A Pt_B center in c-BN was studied in DD-RSH-CAM (remark: not converged with the cell's size; spin-orbit coupling matters here, and is left out; less sure for a partly filled d or f shell), where its transition level above valence band (-2/-3) equals 6.12 eV and its transition level below conduction band (-2/-3) equals 0.42 eV. interstitially incorporated Sn in amorphous Si4O5N2 (mean over the most stable site of each cell) was studied in PBEsol on r²SCAN geometries (remark: not checked against measurements; a learned potential made the glass; charge or spin leaves the guest in some cells), where its transition level above valence band (+2/+1) equals 1.54 eV and its transition level above valence band (+1/0) equals 1.68 eV. Within r²SCAN with HSE06 band edges, a Cr_Al center in ordered Ga0.875Al0.125As in No. 216 (alloy with ordered site occupancies) (remark: spin-orbit coupling matters here, and is left out; less sure for a partly filled d or f shell; this method missed its lab check) is found to have a transition level above valence band (+1/0) of 0.33 eV, a transition level below conduction band (+1/0) of 1.15 eV, a transition level above valence band (0/-1) of 0.88 eV and a transition level below conduction band (0/-1) of 0.61 eV. Within HSE06, a Mn_Ge center in rutile GeO2 (remark: less sure for a partly filled d or f shell; the host's gap may be too narrow; this method missed its lab check) is found to have a transition level above valence band (0/-1) of 2.48 eV and a transition level below conduction band (0/-1) of 1.30 eV. Within HSE06, Zn on Si's site next to interstitial Ni in diamond cubic Si in Fd-3m (in its lowest form at each charge) (remark: the spin is unsure) is found to have a transition level above valence band (0/-1) of 0.64 eV, a pressure coefficient of the transition level's height above the valence band (0/-1) of 16 meV/GPa and a pressure coefficient of the transition level's depth below the conduction band (0/-1) of -34 meV/GPa. Within G0W0@r²SCAN + r²SCAN relaxation energies, F on P's site in GaAl3P4 in P-43m (an ordered alloy) (remark: not converged with the cell's size; not checked against measurements) is found to have a transition level above valence band (+2/0) of 1.21 eV. Within r²SCAN with HSE06 band edges, a Li_Hf center in ordered Hf0.5Zr0.5O2 in No. 4 (alloy with ordered site occupancies) (remark: a charge may not be stable; the host's gap may be too narrow; the carriers probably lie mostly on the host's atoms) is found to have a transition level above valence band (+1/0) of 0.87 eV, a transition level below conduction band (+1/0) of 4.84 eV, a transition level above valence band (0/-1) of 1.07 eV and a transition level below conduction band (0/-1) of 4.64 eV. Si_N-B_Si in beta-Si3N4 in No. 176 (N site surrounded by 3 Si atoms averaging 1.73 Å away, m_tot(q = +1) = 1 μB, m_tot(q = 0) = 0 μB) was studied in DD-r²SCAN (remark: the same atoms are lower as another defect), where its transition level above valence band (+1/0) equals 2.26 eV and its transition level below conduction band (+1/0) equals 4.69 eV. A Ga_i center in 3C-GaP (total magnetic moment 1 μB for q = +2 and 0 μB for q = +1, metastable configuration at q = +1) was studied in r²SCAN (remark: this method missed its lab check), where its transition level above valence band (+2/+1) equals 0.34 eV and its transition level below conduction band (+2/+1) equals 1.51 eV. Within HISS, a Sb_Y center in cubic Y2O3 (Y sublattice position coordinated by 6 O atoms, mean separation 2.28 Å, total spin magnetization 0 μB (charge state 0), 1 μB (charge state -1), metastable state of the -1 defect) (remark: one charge is never the lowest (negative U); this method missed its lab check) is found to have a transition level above valence band (0/-1) of 5.55 eV and a transition level below conduction band (0/-1) of 0.87 eV. Within r²SCAN, Hf_Si-F_O in alpha-quartz SiO2 in No. 154 (total magnetic moment 1 μB for q = 0 and 0 μB for q = -1, metastable configuration at q = -1) (remark: it has rearranged away from the named sites; one charge is never the lowest (negative U); this method missed its lab check) is found to have a transition level above valence band (0/-1) of 3.86 eV and a transition level below conduction band (0/-1) of 2.74 eV. A Br_O center in HfSiO4 in No. 141 was studied in HSE06 (remark: the host's gap may be too narrow; this method missed its lab check), where its transition level above valence band (+1/-1) equals 4.97 eV and its transition level below conduction band (+1/-1) equals 2.27 eV. A Cl_i center in rhombohedral LaAlO3 was studied in DD-RSH-CAM (remark: a lower state may be missing; r2SCAN misplaces the host's 4f levels; the carriers may be the host's own; a charge may not be stable; the host's gap may be too wide; the guest may have taken a host atom's site; this method missed its lab check), where its transition level above valence band (+2/+1) equals 1.21 eV and its transition level below conduction band (+2/+1) equals 5.21 eV. Within r²SCAN, Zn_Ga-Be_Ga in wurtzite GaN (charge-state-specific ground-state geometry) (remark: the pair may not be bound; not checked against measurements) is found to have a transition level above valence band (-1/-2) of 0.73 eV, a pressure coefficient of the transition level's height above the valence band (-1/-2) of 5 meV/GPa and a pressure coefficient of the transition level's depth below the conduction band (-1/-2) of 31 meV/GPa. A Ru_i center in rocksalt PbSe was studied in HSE06 (remark: a lower state may be missing; spin-orbit coupling matters here, and is left out; less sure for a partly filled d or f shell; a charge may not be stable; this method missed its lab check), where its transition level above valence band (+3/+2) equals 0.02 eV, its transition level below conduction band (+3/+2) equals 0.70 eV, its transition level above valence band (+2/+1) equals 0.19 eV and its transition level below conduction band (+2/+1) equals 0.53 eV. Sn_Zn-Ag_Zn in B4 ZnO (charge-state-specific ground-state geometry) was studied in DD-r²SCAN (remark: not checked against measurements), where its transition level above valence band (+2/+1) equals 0.76 eV, its pressure coefficient of the transition level's height above the valence band (+2/+1) equals -10 meV/GPa and its pressure coefficient of the transition level's depth below the conduction band (+2/+1) equals 25 meV/GPa. Within HSE06, Y_Hf-S_O in monoclinic HfO2 in No. 14 (charge-state-specific ground-state geometry) (remark: not checked against measurements) is found to have a transition level above valence band (+3/+1) of 1.71 eV, a pressure coefficient of the transition level's height above the valence band (+3/+1) of -5 meV/GPa and a pressure coefficient of the transition level's depth below the conduction band (+3/+1) of 5 meV/GPa. Within HSE06 + a hydrogenic model with r²SCAN's band mass, a Zn_i center in tellurobismuthite (Bi2Te3) (remark: a lower state may be missing; spin-orbit coupling matters here, and is left out; this method missed its lab check) is found to have a transition level above valence band (+2/+1) of 0.86 eV, a transition level below conduction band (+2/+1) of 0.00 eV, a transition level above valence band (+1/0) of 0.86 eV and a transition level below conduction band (+1/0) of 0.00 eV. substitutional Si–S vacancy complex, with Si at the Mo site, in freestanding monolayer 2H-MoS2 was studied in rev-vdW-DF2 (remark: such values missed their lab check), where its transition level above valence band (+1/0) equals 0.04 eV, its transition level below conduction band (+1/0) equals 1.69 eV, its transition level relative to the vacuum level (+1/0) equals -6.12 eV, its transition level above valence band (0/-1) equals 1.30 eV, its transition level below conduction band (0/-1) equals 0.43 eV and its transition level relative to the vacuum level (0/-1) equals -4.86 eV. A Br_Se center in ordered GeSe0.25S0.75 in No. 2 (alloy with ordered site occupancies) was studied in HSE06 (remark: this method missed its lab check), where its transition level above valence band (+1/-1) equals 1.48 eV and its transition level below conduction band (+1/-1) equals 0.15 eV. V_C-S_C in 4H-SiC (C(h) and C(k) sites, total magnetization 1 μ_B (q = +3) and 0 μ_B (q = +2)) was studied in HISS (remark: the pair isn't bound at some charges; this method missed its lab check), where its transition level above valence band (+3/+2) equals 0.89 eV and its transition level below conduction band (+3/+2) equals 2.79 eV. Within DD-RSH-CAM, K on Zn's site in cubic ZnTe (remark: spin-orbit coupling matters here, and is left out; a charge may not be stable; this method missed its lab check) is found to have a transition level above valence band (0/-1) of 0.64 eV and a transition level below conduction band (0/-1) of 2.16 eV. Within DD-RSH-CAM, a Ce_Al center in Al7BN8 in No. 8 (ordered-alloy cell, site 4b, N coordination number 4, mean interatomic distance to these N atoms 1.90 Å) (remark: less sure for a partly filled d or f shell; a charge may not be stable; the carriers may be the host's own; not checked against measurements) is found to have a transition level above valence band (-1/-2) of 5.19 eV and a transition level below conduction band (-1/-2) of 0.70 eV. Si_Ge-N_Ge in diamond-cubic Ge in No. 227 (charge-state-specific ground-state geometry) was studied in r²SCAN, where its transition level above valence band (0/-1) equals 0.11 eV, its pressure coefficient of the transition level's height above the valence band (0/-1) equals -8 meV/GPa and its pressure coefficient of the transition level's depth below the conduction band (0/-1) equals 54 meV/GPa.